Au4InSc [C2/m] was studied in r2SCAN, where its nearest neighbours (Au–Au) equals 2.86 Å, its nearest neighbours (Sc–Au) equals 2.86 Å and its nearest neighbours (Au–In) equals 2.91 Å.
NiAuS2 [P63/mmc] was studied in r2SCAN, where its nearest neighbours (Au–S) equals 2.30 Å and its nearest neighbours (Ni–S) equals 2.30 Å.
Bi3InTe4 [Pm] was studied in r²SCAN+rVV10, where its nearest neighbours (In–Te) equals 2.90 Å, its nearest neighbours (Bi–Te) equals 3.00 Å and its nearest neighbours (Bi–Bi) equals 3.03 Å.
Nb5Ta6Ti [Immm] was studied in r2SCAN, where its nearest neighbours (Ta–Nb) equals 2.82 Å, its nearest neighbours (Nb–Nb) equals 2.83 Å and its nearest neighbours (Ti–Ta) equals 2.86 Å.
Within r²SCAN+U, Ag7O48V18 [P1] is found to have a nearest neighbours (V–O) of 1.60 Å and a nearest neighbours (Ag–O) of 2.22 Å.
MgO6PtTe [P4_2nm] was studied in r2SCAN, where its nearest neighbours (Te–O) equals 1.94 Å, its nearest neighbours (Pt–O) equals 2.00 Å and its nearest neighbours (Mg–O) equals 2.01 Å.
Cl6Cs4Pu [Cmce] was studied in r²SCAN+U, where its nearest neighbours (Pu–Cl) equals 2.88 Å and its nearest neighbours (Cs–Cl) equals 3.44 Å.
BaCa4Rh [C2/c] was studied in r2SCAN, where its nearest neighbours (Ca–Rh) equals 2.75 Å and its nearest neighbours (Ba–Ca) equals 4.04 Å.
Within r²SCAN+rVV10, BrGeSe [C2/m] is found to have a nearest neighbours (Ge–Br) of 2.31 Å and a nearest neighbours (Ge–Se) of 2.37 Å.
Br6Hg2Rb2U [C2/m] was studied in r²SCAN+rVV10, where its nearest neighbours (U–Br) equals 2.78 Å, its nearest neighbours (Rb–Br) equals 3.42 Å and its nearest neighbours (Hg–Br) equals 3.52 Å.
CoMn3N4 [I-42m] was studied in r2SCAN, where its nearest neighbours (Co–N) equals 1.90 Å and its nearest neighbours (Mn–N) equals 1.92 Å.
Within r2SCAN, AuIr4Ta5 [P4/mmm] is found to have a nearest neighbours (Ta–Ir) of 2.77 Å and a nearest neighbours (Au–Au) of 2.86 Å.
Within r²SCAN+rVV10, C18H17Cl2NO5 [P1] is found to have a nearest neighbours (C–H) of 1.08 Å, a nearest neighbours (C–O) of 1.21 Å, a nearest neighbours (O–N) of 1.23 Å, a nearest neighbours (C–C) of 1.38 Å and a nearest neighbours (C–Cl) of 1.80 Å.
AgAuY [P4/mmm] was studied in r2SCAN, where its nearest neighbours (Y–Ag) equals 3.01 Å and its nearest neighbours (Y–Au) equals 3.02 Å.
Ba3Br2S4 [C2/c] was studied in r²SCAN+rVV10, where its nearest neighbours (S–S) equals 2.10 Å, its nearest neighbours (Ba–S) equals 3.10 Å and its nearest neighbours (Ba–Br) equals 3.30 Å.
Au8Al3 [R-3c] was studied in r2SCAN, where its nearest neighbours (Au–Al) equals 2.59 Å.